Computed values

Formula & Space group & Functional & Remark & Result & experiment \\
\hline
BiIn2Mg4 & I-42d, No. 122 & r2SCAN & - & ρ × λ (worst axis) 20.2 ×10⁻¹⁶ Ω m² & - \\
Br2O2Pb3 & Pnma, No. 62 & r2SCAN+rVV10 & - & formation energy per atom -1.26 eV per atom & formation enthalpy -738.06 kJ/mol \\
Ba2CsI8Y & P2/m, No. 10 & r2SCAN+rVV10 & - & formation energy per atom -1.79 eV per atom & - \\
CaBiTaO5 & Pbca & r2SCAN & - & E(VB) − E(VB−1) 0.00 eV & - \\
Ba3In3Rh2 & Cmcm, No. 63 & r2SCAN & - & In 5p PDOS per atom integrated over occupied states 2.4; barycentre of the filled part of the In 5p band referenced to the Fermi energy -1.87 eV & - \\
CrFHO & P212121, No. 19 & r2SCAN+U & - & spacing between the uppermost valence band and the next one of like spin 0.02 eV & - \\
Li2TlBr3 & P-4m2 & r2SCAN+rVV10 & - & mean atoms-in-molecules (AIM) charge on Li 0.89 e; mean atoms-in-molecules (AIM) charge on Tl 0.69 e; mean atoms-in-molecules (AIM) charge on Br -0.83 e & - \\
Br3ClU & C2/m, No. 12 & r2SCAN+rVV10 & - & mean atoms-in-molecules (AIM) charge on U 2.26 e; mean atoms-in-molecules (AIM) charge on Br -0.54 e; mean atoms-in-molecules (AIM) charge on Cl -0.63 e & - \\
CoCuF5 & C2/c, No. 15 & r2SCAN+U & - & formation energy per atom -1.99 eV per atom & - \\
Hf6N & P-31c, No. 163 & r2SCAN & - & N(E_F) 0.65 per eV per atom & - \\
Br2MoO2 & Pmm2, No. 25 & r2SCAN+rVV10 & - & mean atoms-in-molecules (AIM) charge on Mo 2.54 e; mean atoms-in-molecules (AIM) charge on O -0.94 e; mean atoms-in-molecules (AIM) charge on Br -0.33 e & - \\
La2Ni2Te & P-6m2, No. 187 & r2SCAN+rVV10 & - & N(E_F) 0.96 per eV per atom & - \\
Cs2NiP2S6 & P21/c, No. 14 & r2SCAN+rVV10 & - & Cs 5p PDOS per atom integrated over occupied states 6.0; cesium 5p band centre (filled states only, valence band top at zero) -7.82 eV; Ni 3d PDOS per atom integrated over occupied states 8.5; nickel 3d band centre (filled states only, valence band top at zero) -2.23 eV; P 3p PDOS per atom integrated over occupied states 2.9; S 3p PDOS per atom integrated over occupied states 4.7 & - \\
MnIrZn2 & P4/mmm & r2SCAN & - & formation energy per atom -0.28 eV per atom & - \\
CFeLa & Fmmm, No. 69 & r2SCAN+rVV10 & - & C 2p PDOS per atom integrated over occupied states 3.2; barycentre of the filled part of the C 2p band referenced to the Fermi energy -4.22 eV & - \\
AuNiPdZn & F-43m, No. 216 & r2SCAN & - & absorptive part of the interband relative permittivity at 0.5 eV 86; absorptive part of the interband relative permittivity at 0.75 eV 39; absorptive part of the interband relative permittivity at 1 eV 28; absorptive part of the interband relative permittivity at 1.25 eV 21; absorptive part of the interband relative permittivity at 1.5 eV 16; absorptive part of the interband relative permittivity at 2 eV 16 & - \\
BiMn2O12Sr3Ti2 & C2/m, No. 12 & r2SCAN+U & - & K/G 1.70; longitudinal wave speed c_L 7.24 km s⁻¹; sound velocity v_T (shear mode) 4.16 km s⁻¹; average acoustic velocity 4.62 km s⁻¹; θ_Debye 606 K; minimum phonon thermal conductivity 1.7 W/m·K & - \\
AgF5Li & I-4, No. 82 & r2SCAN & - & elastic shear modulus 15.6 GPa; modulus of elasticity in tension 40.4 GPa; negative ratio of transverse to axial strain 0.30; density ρ 3.92 g/cm3; bulk modulus of elasticity 27.9 GPa; Ranganathan–Ostoja-Starzewski anisotropy index 4.1 & - \\
HRb2SbZn & P21/m, No. 11 & r2SCAN+rVV10 & - & cell volume per atom 31.4 Å³ per atom & - \\
Ru2ScTa & P4/mmm, No. 123 & r2SCAN & - & Fermi-level density of states g(E_F) in the presence of SOC 0.19 per eV per atom; cohesive energy with SOC 6.60 eV per atom & - \\
AlB8Ta3 & P6/mmm, No. 191 & r2SCAN & metallic, and in good metals electrons carry most of the heat & electronic part of the thermal conductivity at room temperature derived from the electrical resistivity via the W–F law 47 W/m·K; K/G 1.60; longitudinal wave speed c_L 6.94 km s⁻¹; sound velocity v_T (shear mode) 4.05 km s⁻¹; average acoustic velocity 4.49 km s⁻¹; θ_Debye 643 K; minimum phonon thermal conductivity 1.9 W/m·K & - \\
Ge4SnSr2Zn3 & P-4m2, No. 115 & r2SCAN & - & real permittivity ε′ at 633 nm 3.6; imaginary permittivity ε″ at 633 nm 21 & - \\
Ag14AuGa & Amm2, No. 38 & r2SCAN & - & first-neighbor distance r(Ag–Ag) 2.87 Å; minimum Ag–Ga interatomic distance 2.88 Å; minimum Au–Ga interatomic distance 2.88 Å & - \\
C19H15N2P & P-1, No. 2 & r2SCAN+rVV10 & - & m_h* (18° from b*) 4.8 m0; m_h at 17° to [100] 23 m0 & - \\
Ge2NiSc3 & Pnma, No. 62 & r2SCAN & - & mean atoms-in-molecules (AIM) charge on Sc 1.52 e; mean atoms-in-molecules (AIM) charge on Ni -1.11 e; mean atoms-in-molecules (AIM) charge on Ge -1.72 e & - \\
ordered Ba2.25Ca0.75MoN4 & P21, No. 4 & r2SCAN & - & hole effective mass along the b axis 5.4 m0; m_h at 8° to [100] 10 m0; valence-band hole effective mass at an angle of 8° to the reciprocal axis c* 35 m0 & - \\
FeGa2Pt4Zn & P4/mmm, No. 123 & r2SCAN & - & Fe 3d PDOS per atom integrated over occupied states 6.5; barycentre of the filled part of the Fe 3d band referenced to the Fermi energy -3.74 eV; Pt 5d PDOS per atom integrated over occupied states 9.1; barycentre of the filled part of the Pt 5d band referenced to the Fermi energy -3.87 eV; Zn 3d PDOS per atom integrated over occupied states 10; barycentre of the filled part of the Zn 3d band referenced to the Fermi energy -7.83 eV & - \\
CeP2Ru2 & I4/mmm, No. 139 & r2SCAN & - & main component V_zz of the EFG tensor at Ru 0.06 ×10²¹ V/m²; η_Q(Ru) 0.00; absolute value of the nuclear quadrupole coupling constant of ruthenium 0.617 MHz; maximum ruthenium nuclear quadrupole resonance (NQR) frequency 0.185 MHz; main component V_zz of the EFG tensor at P 4.94 ×10²¹ V/m²; η_Q(P) 0.00 & - \\
AsS4Sc8Se3 & R-3m, No. 166 & r2SCAN & - & minimum Sc–S interatomic distance 2.57 Å; minimum Sc–As interatomic distance 2.69 Å; minimum Sc–Se interatomic distance 2.77 Å & - \\
BaO4RbU & I4mm, No. 107 & r2SCAN+U & - & U 5f PDOS per atom integrated over occupied states 2.6; uranium 5f band centre (filled states only, valence band top at zero) -1.57 eV; O 2p PDOS per atom integrated over occupied states 4.8; oxygen 2p band centre (filled states only, valence band top at zero) -2.87 eV & - \\
CuIrZn4 & Cmcm, No. 63 & r2SCAN & - & average QTAIM atomic volume of Ir 19.7 Å^3; average QTAIM atomic volume of Cu 11.8 Å^3; average QTAIM atomic volume of Zn 12.0 Å^3 & - \\
C36H34N4O4 & P-1, No. 2 & HSE06 & - & calculated E_g (direct) 2.12 eV; calculated band gap with SOC 2.05 eV & - \\